Simulation summary

| crystal | symmetry | case | method | remark | result |
|---|---|---|---|---|---|
| Mn-segregated Mo(110)/Ti(0001) coincidence interface | - | most stable interstitial site, one solute atom per 1.05 nm², matched at 15:14 surface cells, rotated by 0.4°, Ti strained by 1.4% and -0.6% | DFT (r2SCAN) | not checked against measurements; an idealized interface, with no sites tried inside the Ti; the partner has distorted | segregation energy from a substitutional site in bulk Mo (negative if bound) -1.00 eV |
| amorphous HfAl2O5 | - | reaction Hf-O + NH3 → Hf-NH2 + H-O of one molecule with one Hf-O bond, at one 1.96 Å bond picked for a low product, with the attacked Hf bonded to 6 O, and the leaving O to 2 Hf at an angle of 139° to the bond | r2SCAN+rVV10 | this method missed its lab check on reaction energies; a learned potential made the glass; other bonds change too; the search is unsure in glasses with a metal | reaction energy (from the free gas and the empty glass, negative if favourable) -0.54 eV |
| the gas-phase protolysis SiH2IOCH3 + CH3OH → SiH2(OCH3)2 + HI | - | - | PW6B95-D3(BJ)//ωB97X-D3(BJ) | the same calculation in ωB97M-V missed its lab check on activation energies | activation enthalpy at 298 K (from separated reactants, singlet path) 35.1 kJ/mol |
| an As dangling bond (backed by two Ga and one As) with O in place of the As near the interface of Al2O3 on As-terminated GaAs(001) | - | 1.2 Å into the GaAs from interface 2, the lower As-terminated (001) face of GaAs against Al2O3 | hybrid DFT (HSE06) | one site in one model; a nearby site is lower; a lower state of another sort isn't counted; includes a wider rearrangement of the stack; this method missed its lab check | transition level above valence band of GaAs (0/-1) 0.47 eV |
| Ti5Si3 | P6_3/mcm | He at a vacancy trap on the Ti sublattice, the lowest of the inequivalent Ti sites, He next to 8 Ti and 6 Si | DFT (r2SCAN) | - | Bader charge of He -0.11 e; Bader volume of He 5.3 Å³ |
| monoclinic ZrO2 | P2_1/c | C–Sc defect pair (CO–ScZr), charge 0, spin 1/2, on the O site with 3 Zr at a mean 2.09 Å, about C1 symmetry, nucleus: Zr with 6 O at 2.11 to 2.29 Å and 1 C at 2.22 Å, 2.22 Å from the atom with the most spin | r2SCAN on HSE06 geometries | this charge is never the stable one | quadrupole coupling eQVzz/h of ⁹¹Zr -34.2 MHz; net spin on the atom (in its Voronoi cell) 0.016 electrons |
| Ti | P63/mmc | free-standing 1.02 nm diameter [10-10] nanowire, 24 atoms per repeat | PBEsol on rescaled r2SCAN geometries | this method missed its lab check on elements' work functions | work function 3.49 eV |
| C | Fd-3m | Co on C's site, charge 0, spin 1/2, about C2v symmetry, nucleus: C with 3 C at 1.51 to 1.52 Å and 1 Co at 1.75 Å, 1.75 Å from the atom with the most spin, mean of 2 alike | r2SCAN on HSE06 geometries | in a test radical the isotropic part was over 25% off the all-electron value | isotropic ¹³C hyperfine coupling a -13.9 MHz; axial ¹³C hyperfine coupling b (A∥ = a + 2b) -0.92 MHz |
| oxygen-vacancy–fluorine complex near the interface of SiO2-capped polar Al0.25Ga0.75N | - | 1.0 Å into the amorphous SiO2 from interface 1, the metal face, (0001), of Al0.25Ga0.75N against SiO2 | DFT (r2SCAN) | one site in one model; the same calculation in HSE06 missed its lab check | transition level above valence band of Al0.25Ga0.75N (+1/-1) 2.90 eV |
| H2O adsorbed on Ir(111) precovered with 1.9 (Cp) per nm² | - | 1.61 nm² cell | r2SCAN+rVV10//rev-vdW-DF2 | the same calculation in rev-vdW-DF2 missed its lab check on clean surfaces; the layer rearranges into a lower form than its reference | adsorption energy (negative if bound) -0.53 eV |
| amorphous Ga2O3 (a-Ga2O3) | - | Ga atom (bonded to 5 O; to 4 O without the defect; 3.44 Å from the defect) at interstitial H (charge -1; as H on metal; nearest metals Ga at 1.5 Å, Ga at 2.5 Å, Ga at 2.8 Å, Ga at 3.0 Å and Ga at 3.2 Å) | DFT (r2SCAN) | not checked against measurements; a learned potential made the glass; usually not the lowest form at this charge; includes a lasting rearrangement of the glass; without the cell's charged background, about 0.2 eV higher per unit of positive charge; with the core hole its sign may differ | initial-state Ga 1s binding-energy shift (relative to its element's mean in the defect-free film) -0.42 eV; initial-state Ga 1s binding-energy shift (relative to the same atom without the defect) -0.64 eV |
| pristine β-Si3N4(0001) | - | band of the antisymmetric deformation of CH3 bonded to Si (mixed with the umbrella of CH3 bonded to N; 5 modes per cell) at the reacting site after the step SiMe3(NMe2) → SiMe3* + NMe2*, 1.5 nm² cell | DFT (PBEsol) | such values missed their lab check in r2SCAN+rVV10; the product may have lower forms | harmonic wavenumber (intensity-weighted mean) 1336 cm-1 |
| chlorinated monoclinic HfO2(-111), with 9.2 Cl per nm² | - | ligand transfer Cl* + HBr → Br* + HCl, which hands Br to a top Hf atom (originally bonded to 4 O and 3 Cl), 1.31 nm² cell | r2SCAN+rVV10 | this method missed its lab check on barriers; a far lower form of the product probably exists; a lower path may exist; includes the strain of a crowded layer | reverse barrier (from the adsorbed products) 1.47 eV |
| initially bare CoSi2(111), ending in a Si-Co-Si trilayer, after adsorbing 0.9 N per nm² | - | 1.10 nm² cell | r2SCAN+rVV10 | a rebuilt layer, which a real surface needn't reach; r2SCAN+rVV10's magnetism here may be an artefact | number of broken back bonds in the cell 3 |
| Si-I | - | Se–H defect pair (Se(Si)–H(i)), charge 0, spin 1/2, about C3v symmetry, nucleus: Si with 1 H at 1.53 Å and 3 Si at 2.33 Å, 4.59 Å from the atom with the most spin | PBEsol on HSE06 geometries | the cell is far too small for this state; the isotropic part lacks core polarization | isotropic ²⁹Si hyperfine coupling a -32.6 MHz; axial ²⁹Si hyperfine coupling b (A∥ = a + 2b) -0.20 MHz |
| N vacancy near the interface of Si3N4 on the polar faces of GaN | - | 3.7 Å into the amorphous Si3N4 from interface 2, the N face, (000-1), of GaN against Si3N4, at a site bonded to 3 Si | HISS | one site in one model; shallow levels aren't counted; includes a wider rearrangement of the stack; the carrier is trapped on other atoms nearby | stable charge with the Fermi level at the VBM of GaN 3 e; stable charge with the Fermi level at the CBM of GaN -1 e |